Simulation summary

Calculations on an O atom (bonded to 1 Ga and 3 Zn at 1.82 to 2.09 Å) in amorphous InGaZnO_x (In/Ga/Zn molar ratio 5/1/6) (defect-free, quenched sample 7) with r²SCAN (remark: such values missed their lab check; a learned potential made the glass) yield a quadrupole coupling C_Q of ¹⁷O of -3.62 MHz and a field-gradient asymmetry η of 0.63.
With transition-state theory with Eckart tunneling on ωB97M-V//ωB97X-D3(BJ), we obtain for the gas-phase ligand exchange Ta(CH3O)5 + AlCl3 → Ta(CH3O)4Cl + Al(CH3O)Cl2 (remark: not checked against measurements; in ωB97M-V at 300 °C it's limited by collisions, so only an upper bound; overstated, as the saddle lies below the reactants; the pair may be trapped as a complex) a log10 of the rate constant in cm³ molecule⁻¹ s⁻¹ (100 °C, high-pressure limit) of -9.6, a log10 of the rate constant in cm³ molecule⁻¹ s⁻¹ (200 °C, high-pressure limit) of -9.6, a log10 of the rate constant in cm³ molecule⁻¹ s⁻¹ (300 °C, high-pressure limit) of -9.6 and a log10 of the rate constant in cm³ molecule⁻¹ s⁻¹ (400 °C, high-pressure limit) of -9.5.
Calculations on adsorbed Re cluster of size n = 2 on Pt(111) (unreacted with the surface) with RPBE (remark: the same calculation in r2SCAN+rVV10 missed its lab check) yield an energy of the heaped or upright form less the flat-lying form of 1.91 eV.
Calculations on a C atom (in C16H41HfN4; bonded to 2 H, N and C; C-N 1.48 Å, C-C 1.52 Å; one of 3 alike) of reacted Hf(NEt2)4 (turned into C16H41HfN4 (with H from the slab, on O)) on hydroxylated monoclinic HfO2(-111), with 2.3 terminal OH and 2.3 bridging OH per nm² (coverage 0.57 per nm²) with r²SCAN ΔSCF on r²SCAN+rVV10 geometries (remark: its lab check passed, but had no case like this; other products may be lower) yield a core-level C 1s binding energy (from the vacuum level of the adsorbate-free surface, calibrated to one measured line) of 290.60 eV.
Calculations on the $\mathrm{Zn_{Al}}$–$\mathrm{Zn_{Al}}$ complex in 2H-aluminium nitride (charge -1, spin 1/2, about Cs symmetry, nucleus: N with 2 Al at 1.86 Å and 2 Zn at 2.03 to 2.10 Å, with the most spin) with HSE06 yield a net p spin on the atom (in its PAW sphere) of 0.392 electrons.
Calculations on the reaction Al(acac)(CH3)2* → Al(CH3)2* + acac* on Al/Cu-terminated η2-CuAl(001) (axes b < c < a) (acac: acetylacetonate) with r²SCAN+rVV10//rev-vdW-DF2 (remark: this method puts whole depositions too far uphill) yield a reaction energy (each species adsorbed separately) of 0.97 eV.
With harmonic transition-state theory on r²SCAN+rVV10//rev-vdW-DF2, we obtain for Pt(CH$_2$CHCH$_2$)$_2$(ads) → Pt(CH$_2$CHCH$_2$)(CH$_2$CHCH)(ads) + H(ads) on Si-terminated PtSi(011), axes b < a < c, at an Pt precoverage of 17.7 nm⁻² (1.58 nm² cell) (remark: the same calculation in rev-vdW-DF2 missed its lab check on clean surfaces' barriers; the surface itself rearranges; DFT didn't follow the whole path; may be too fast, as any rise to the separated fragments isn't counted) a log10 of the forward rate constant in s⁻¹ (200 °C) of -0.2, a log10 of the forward rate constant in s⁻¹ (300 °C) of 2.1 and a log10 of the forward rate constant in s⁻¹ (400 °C) of 3.6.
Calculations on $\mathrm{Co_{Si}}$ in orthorhombic disilicon dinitride oxide (space group Cmc2$_1$, orthorhombic) (net spin 5 μB at charge 0 and 4 μB at charge -1) with r²SCAN yield a mass-weighted displacement ΔQ between the charge states (0/-1) of 1.16 amu^½ Å and a largest displacement of an atom between the charge states (0/-1) of 0.13 Å.
With B2GP-PLYP-D3(BJ)//ωB97X-D3(BJ), we obtain for the gas-phase dissociative electron attachment e⁻ + TeMe(OSiMe3) → TeMe + OSiMe3⁻ (remark: not checked against measurements) a thermochemical threshold energy at 0 K of -0.13 eV.
With r²SCAN, we obtain for cation-codoped polar orthorhombic HfO$_2$ containing Sr (6.25% of cation sites) and Nb (12.5% of cation sites) (stress-free, one quasi-random Hf26Nb4Sr2O64 cell, single domain, axis 1 the long one and 3 along the polarization as counted from fluorite) (remark: not checked against measurements) an elastic constant C11 of 292 GPa, an elastic constant C22 of 371 GPa, an elastic constant C33 of 384 GPa, an elastic constant C23 of 126 GPa, an elastic constant C13 of 89 GPa and an elastic constant C12 of 111 GPa.
Calculations on a Si vacancy near the Al$_2$O$_3$/4H-SiC(0001) interface (5.9 Å into the 4H-SiC from interface 1, the Si face, (0001), of 4H-SiC against Al2O3, at a site bonded to 4 C) with HSE06 (remark: one site in one model) yield a net spin moment (charge state -3) of 1 μB, a shortest distance across the vacancy, C-C (charge state -3) of 3.37 Å and a largest Hirshfeld spin of one atom, on C (charge state -3) of 0.55 μB.
Calculations on interstitial O in amorphous In-Ga-Zn-O with an In:Ga:Zn atomic ratio of 1:4:1 (mean over sites) with HSE06 (remark: a learned potential made the glass; not checked against measurements; it may sooner change its charge at most sites; a lower hop is often missed) yield a lowest single-hop barrier (charge 0, the O-O bond passes to another pair of O) of 1.41 eV.
Calculations on the recoil ejection of Al from the surface of initially bare Al(110), then modified (added O: 1.1 per nm²) (kick along the outward normal to the Al atom, which has 6 Al-Al and 1 Al-O bonds to the surface and lies 0.43 Å below the highest atom, 0.90 nm² cell at 0 K, one trajectory after a recoil of 5.551 eV) with r²SCAN molecular dynamics yield a greatest force pulling the Al back of 1.72 eV/Å, a rise of the Al at the greatest force of 2.40 Å, an angle of its flight from the normal (as the Al comes clear) of 30 degrees, a kinetic energy of its lateral motion (as the Al comes clear) of 0.20 eV, a kinetic energy of the slab (as the Al comes clear) of 0.43 eV and a largest displacement in the slab (as the Al comes clear) of 1.31 Å.
Calculations on Cu(acac)2 adsorbed on Al-terminated θ-CuAl2(001) (acac: acetylacetonate) with RPBE//rev-vdW-DF2 (remark: the same calculation in rev-vdW-DF2 missed its lab check on binding energies; the surface itself rearranges) yield a harmonic free energy of adsorption at 10 Pa (200 °C) of -0.66 eV, a harmonic free energy of adsorption at 10 Pa (300 °C) of -0.33 eV and a harmonic free energy of adsorption at 10 Pa (400 °C) of 0.00 eV.
With r²SCAN, we obtain for an O atom (bonded to 3 Ga at 1.85 to 1.91 Å) (the lower in coupling of 2 such) in a-GaZnO (Ga:Zn = 5:1) (defect-free, quenched sample 6) (remark: such values missed their lab check; a learned potential made the glass) a quadrupole coupling C_Q of ¹⁷O of 5.72 MHz and a field-gradient asymmetry η of 0.28.
With HSE06 (relaxed in HSE06) + transition-state theory with r²SCAN prefactors, we obtain for H_i defect in amorphous Sn-Zn oxide, cation ratio Sn:Zn = 1:1 (remark: a learned potential made the glass; the activation energy is too high, to judge by measurements on In-Ga-Zn oxides) a standard deviation over samples of the activation energy of the defect's diffusivity (charge +1, 100 to 400 °C) of 0.13 eV.